[HSEsol] hexagonal RbCdAs (No. 187): theoretical direct band gap = 0.43 eV, D_calc = 4.78 g/cm³, formation energy ΔE_cp relative to the most competing phases = 39 meV atom⁻¹
[r²SCAN+U+rVV10] K2Mn3Br2Cl6 (R-3m): theoretical direct band gap = 4.07 eV
[HSE06] cubic Cs2KSmCl6 (No. 225) (remark: 4f levels left out): theoretical direct band gap = 6.53 eV
[HSE06] rhombohedral CsRbK4P2 (No. 166): theoretical direct band gap = 1.95 eV
[r²SCAN+U] triclinic Tl4Ti3F13 (No. 1): theoretical direct band gap = 1.92 eV
[HSE06] Sr2GaTaO6 (I4/m): theoretical direct band gap = 5.69 eV
[HSE06] AgF3 (R-3c): theoretical direct band gap = 2.39 eV
[HSE06] NaSnN (P63mc): theoretical direct band gap = 2.13 eV
[r²SCAN] cubic CsRb2P (No. 225): theoretical direct band gap = 1.64 eV
[PBE] Cs2ThCl6 (Fm-3m): theoretical direct band gap = 4.83 eV
[r²SCAN+U] orthorhombic BeMnF4 (No. 63): theoretical direct band gap = 4.79 eV
[r²SCAN+U] CaMnF5 (C2/c): theoretical direct band gap = 2.19 eV